Calculated properties

In experiments on In0.5Al0.5N (alloy, wurtzite, P63mc), the optical gap is 2.56 eV (film, sputtered on sapphire, degenerate n-type 10^20-10^21 cm-3, Burstein-Moss shifted). BLYP gives orthorhombic ordered In₀.₅Al₀.₅N (#26) (+1.6% biaxial strain in the (001) plane) a calculated band gap Eg of 1.37 eV. DFT (PBE) gives cubic ScTaMo₄ (#216) a calculated band gap Eg of 0.00 eV. HSE06@PBE gives monoclinic ordered Hf₀.₅Zr₀.₅GeO₄ (#12) (+1.5% uniaxial strain along [010], other dimensions held) a calculated band gap Eg of 3.00 eV. HSE06@PBE predicts that trigonal ordered In₀.₂₅Ga₀.₇₅Se₀.₅S₀.₅ (#156) (+3.6% biaxial strain in the (10-10) plane) has a calculated band gap Eg of 1.43 eV. DFT (PBEsol) predicts that orthorhombic Ca₂BiNbO₆ (#25) has a calculated band gap Eg of 1.51 eV. DFT (PBE) predicts that monoclinic ordered In₀.₂₅Ga₀.₅Al₀.₂₅As (#8) (+0.75% uniaxial strain along [001]) has a calculated band gap Eg of 0.58 eV. GW (G0W0 from PBE) gives trigonal Mg₂ZnO₃ (#164) a calculated band gap Eg of 5.05 eV. In experiments on unstrained Si3N4 (amorphous), the band gap is 5.0 eV (298 K). HSE06@PBE predicts that cubic Si₃N₄ (trisilicon tetranitride) (#220) (on the lattice of Ge3N4) has a calculated band gap Eg of 3.90 eV. DFT (PBEsol) gives monoclinic ordered Sn₀.₅Ge₀.₂₅Si₀.₂₅O₂ (#6) (-1.5% biaxial strain in the (001) plane) a calculated band gap Eg of 1.68 eV. PBEsol0 predicts that cubic NbMnCoAl (#216) (remark: doubtful: the step to a band edge, which was taken from another method's bands, may not hold here) has a calculated band gap Eg of 1.99 eV. DFT (PBEsol) predicts that cubic Hg₂Re₂O₇ (#227) has a calculated band gap Eg of 0.00 eV. HSE06@PBE predicts that rhombohedral ordered CdS₀.₅Se₀.₅ (#160) has a calculated band gap Eg of 1.39 eV.